Computed values

DFT (r2SCAN) gives AlFe8 (space group #148) a mass per unit volume of 7.36 g/cc, a formation energy ΔEcp relative to the most competing phases of 1 meV per atom, a cohesive energy of 4.64 eV atom⁻¹ and a density of states at the Fermi level of 0.50 per eV per atom.
B3LYP gives Cd11InC12N24 (space group #12) a mass per unit volume of 4.56 g/cc and a formation energy ΔEcp relative to the most competing phases of 109 meV per atom.
r2SCAN+rVV10 gives Mg5NdSb4 (space group #164) a mass per unit volume of 4.63 g/cc, a formation energy ΔEcp relative to the most competing phases of 12 meV per atom and a density of states at the Fermi level of 0.23 per eV per atom.
DFT (r2SCAN) gives Ga2SrB2O7 (space group #63) a mass per unit volume of 4.29 g/cc, a formation energy ΔEcp relative to the most competing phases of 5 meV per atom and a cohesive energy of 5.88 eV atom⁻¹.
r2SCAN+D4 gives AgRhS2 (space group P21/m) a mass per unit volume of 5.98 g/cc and a formation energy ΔEcp relative to the most competing phases of -9 meV per atom.
r2SCAN+rVV10 predicts that HfCa2F8 (space group #12) has a mass per unit volume of 4.48 g/cc and a cohesive energy of 5.83 eV atom⁻¹.
r2SCAN+U gives Ti7Cr8GaF48 (space group #139) a mass per unit volume of 2.97 g/cc, a formation energy ΔEcp relative to the most competing phases of 83 meV per atom and a density of states at the Fermi level of 0.21 per eV per atom.
r2SCAN+rVV10 predicts that LiTeBr4 (space group #66) has a mass per unit volume of 4.33 g/cc, a formation energy ΔEcp relative to the most competing phases of 49 meV per atom, a cohesive energy of 2.46 eV atom⁻¹ and a density of states at the Fermi level of 0.12 per eV per atom.
DFT (r2SCAN) gives TaTiN (space group #129) a mass per unit volume of 10.63 g/cc, a formation energy ΔEcp relative to the most competing phases of 59 meV per atom, a cohesive energy of 7.03 eV atom⁻¹ and a density of states at the Fermi level of 0.40 per eV per atom.
DFT (r2SCAN) gives GaBaF5 (space group #19) a mass per unit volume of 5.14 g/cc, a formation energy ΔEcp relative to the most competing phases of -77 meV per atom and a cohesive energy of 4.82 eV atom⁻¹.
DFT (r2SCAN) gives In3AsS2 (space group Immm) a mass per unit volume of 5.96 g/cc, a formation energy ΔEcp relative to the most competing phases of 110 meV per atom, a cohesive energy of 3.14 eV atom⁻¹ and a density of states at the Fermi level of 0.26 per eV per atom.
DFT (r2SCAN) predicts that Al16Pd7Ti6 (space group #225) has a mass per unit volume of 5.42 g/cc, a formation energy ΔEcp relative to the most competing phases of 16 meV per atom, a cohesive energy of 4.62 eV atom⁻¹ and a density of states at the Fermi level of 0.27 per eV per atom.
r2SCAN+rVV10 gives BiIn3Te2 (space group P-3m1) a mass per unit volume of 7.53 g/cc, a formation energy ΔEcp relative to the most competing phases of 40 meV per atom, a cohesive energy of 2.85 eV atom⁻¹ and a density of states at the Fermi level of 0.30 per eV per atom.
DFT (r2SCAN) gives Cu3GdPb2Sr2O8 (space group #123) a mass per unit volume of 7.69 g/cc, a formation energy ΔEcp relative to the most competing phases of 11 meV per atom and a cohesive energy of 4.88 eV atom⁻¹.
DFT (r2SCAN) predicts that Zr2RbSb3O12 (space group #167) has a mass per unit volume of 4.06 g/cc, a formation energy ΔEcp relative to the most competing phases of 179 meV per atom and a cohesive energy of 5.14 eV atom⁻¹.
DFT (r2SCAN) gives Sc8ZrTi9B36 (space group R-3m) a mass per unit volume of 4.22 g/cc, a formation energy ΔEcp relative to the most competing phases of 2 meV per atom, a cohesive energy of 6.63 eV atom⁻¹ and a density of states at the Fermi level of 0.22 per eV per atom.
r2SCAN+rVV10 predicts that Th3P4-type U3Sb4 has a mass per unit volume of 10.22 g/cc, a formation energy ΔEcp relative to the most competing phases of 29 meV per atom, a cohesive energy of 4.76 eV atom⁻¹ and a density of states at the Fermi level of 0.65 per eV per atom.
B3LYP gives W8Ba7RbO32 (space group #1) a mass per unit volume of 5.91 g/cc and a formation energy ΔEcp relative to the most competing phases of 39 meV per atom.
hybrid DFT (HSE06) gives Ag16Ga9B7Se32 (space group I-4) (no spin) a mass per unit volume of 5.73 g/cc.
DFT (r2SCAN) predicts that Ga3MgCa (space group #119) has a mass per unit volume of 4.40 g/cc, a formation energy ΔEcp relative to the most competing phases of -10 meV per atom, a cohesive energy of 2.90 eV atom⁻¹ and a density of states at the Fermi level of 0.21 per eV per atom.
DFT (r2SCAN) gives In4Ir4Ba3 (space group #217) a mass per unit volume of 9.56 g/cc, a formation energy ΔEcp relative to the most competing phases of 39 meV per atom, a cohesive energy of 4.44 eV atom⁻¹ and a density of states at the Fermi level of 0.90 per eV per atom.
r2SCAN+rVV10 gives InZn3La (space group #67) a mass per unit volume of 7.22 g/cc, a formation energy ΔEcp relative to the most competing phases of 3 meV per atom, a cohesive energy of 2.83 eV atom⁻¹ and a density of states at the Fermi level of 0.41 per eV per atom.
vdW-DF-cx gives Bi2O2Se (space group #139) a mass per unit volume of 9.56 g/cc and a formation energy ΔEcp relative to the most competing phases of -74 meV per atom.
DFT (r2SCAN) predicts that Ti3NbC4 (space group R-3m) has a mass per unit volume of 5.66 g/cc, a formation energy ΔEcp relative to the most competing phases of 13 meV per atom, a cohesive energy of 7.27 eV atom⁻¹ and a density of states at the Fermi level of 0.24 per eV per atom.
DFT (r2SCAN) gives Rb2AgLuF6 (space group I4/m) a mass per unit volume of 5.22 g/cc, a formation energy ΔEcp relative to the most competing phases of 24 meV per atom and a cohesive energy of 4.58 eV atom⁻¹.
r2SCAN+rVV10 predicts that BiNi3La3 (space group #63) has a mass per unit volume of 8.36 g/cc, a formation energy ΔEcp relative to the most competing phases of 115 meV per atom, a cohesive energy of 4.73 eV atom⁻¹ and a density of states at the Fermi level of 0.48 per eV per atom.
B3LYP gives W8NiBa7O32 (space group #1) a mass per unit volume of 5.98 g/cc and a formation energy ΔEcp relative to the most competing phases of 28 meV per atom.
DFT (r2SCAN) predicts that CdCu2SiSe3S (space group #31) has a mass per unit volume of 5.18 g/cc, a formation energy ΔEcp relative to the most competing phases of 5 meV per atom and a cohesive energy of 3.52 eV atom⁻¹.
DFT (r2SCAN) predicts that W3Ta5 (space group #47) (treated as non-magnetic) has a mass per unit volume of 17.68 g/cc, a cohesive energy of 8.03 eV atom⁻¹ and a density of states at the Fermi level of 0.854 per eV per atom.
r2SCAN+rVV10 predicts that AlRbO2 (space group #227) has a mass per unit volume of 3.74 g/cc, a formation energy ΔEcp relative to the most competing phases of 27 meV per atom and a cohesive energy of 5.38 eV atom⁻¹.
DFT (r2SCAN) gives SnZn10Rh18B8 (space group #38) (treated as non-magnetic) a mass per unit volume of 9.87 g/cc, a cohesive energy of 4.94 eV atom⁻¹ and a density of states at the Fermi level of 0.26 per eV per atom.
DFT (r2SCAN) predicts that IrBe8Zn7S16 (space group #1) has a mass per unit volume of 3.76 g/cc, a formation energy ΔEcp relative to the most competing phases of 131 meV per atom and a cohesive energy of 3.90 eV atom⁻¹.